Calculated properties

* NdZnPO [R$\bar{3}$m]: r2SCAN+rVV10 shear modulus μ 58 GPa, Young's modulus (Y) 148 GPa
* X2-Sc2SiO5 [C2/c]: r2SCAN+rVV10 shear modulus μ 66 GPa, Young's modulus (Y) 168 GPa
* Ti3Ga3Al2 [Pmmm]: DFT-r2SCAN shear modulus μ 81 GPa, Young's modulus (Y) 198 GPa
* Sc$_6$Fe$_2$Tl [Immm]: DFT-r2SCAN shear modulus μ 38 GPa, Young's modulus (Y) 95 GPa